Calculated properties

MgAu9 [P2/m] / r2SCAN meta-GGA / heat of formation: -0.12 eV/atom
Rh3TlB2 [P-6m2] / r2SCAN+rVV10 / heat of formation: -0.32 eV/atom
YPtSn [P-62m] / r2SCAN meta-GGA / heat of formation: -1.18 eV/atom
YAgSi [P-62m] / r2SCAN meta-GGA / heat of formation: -0.64 eV/atom
HgAs2O3 [P6/mmm] / r2SCAN+rVV10 / heat of formation: -0.91 eV/atom
SrGa2O4 [P21/m] / r2SCAN meta-GGA / heat of formation: -2.40 eV/atom
LiBO2 [I-42d] / r2SCAN meta-GGA / heat of formation: -2.56 eV/atom; vs experimental value: LiBO2 (P21/c): formation enthalpy = -1032.2 kJ/mol (298.15 K)
Ac2SbI2 [P-3m1] / rev-vdW-DF2 / heat of formation: -1.39 eV/atom
ThTlPb4 [P4/mmm] / r2SCAN+rVV10 / heat of formation: -0.21 eV/atom
half-Heusler ThRhSb / r2SCAN+rVV10 / heat of formation: -1.16 eV/atom
C15 LaPt2 [Fd-3m] / r2SCAN meta-GGA / heat of formation: -1.16 eV/atom
Ba5Bi3 [P63/mcm] / DFT (PBE) / heat of formation: -0.93 eV/atom
KLuS2 [R-3m] / r2SCAN+rVV10 / heat of formation: -2.17 eV/atom
NaCoS2 [P-3m1] / r2SCAN+rVV10 / heat of formation: -0.85 eV/atom
CaPd9As [P4mm] / r2SCAN meta-GGA / heat of formation: -0.34 eV/atom
Ba2La6Te7 [Fm-3m] / r2SCAN+rVV10 / heat of formation: -1.67 eV/atom
Ta2Se2S [R3m] / r2SCAN+rVV10 / heat of formation: -1.07 eV/atom
Hf3Be4H [Imm2] / r2SCAN meta-GGA / heat of formation: -0.24 eV/atom
Li4PtIn [P6/mmm] / r2SCAN meta-GGA / heat of formation: -0.46 eV/atom
CaNiGe [Pnma] / r2SCAN meta-GGA / heat of formation: -0.54 eV/atom
LuCoSi3 [I4mm] / r2SCAN meta-GGA / heat of formation: -0.56 eV/atom
NbMoO2(PO4)2 [P4] / r2SCAN meta-GGA / heat of formation: -2.46 eV/atom
Ru2Rh5Sn [P4/mmm] / r2SCAN meta-GGA / heat of formation: -0.12 eV/atom
PaRh3Be [Pm-3m] / r2SCAN meta-GGA / heat of formation: -0.76 eV/atom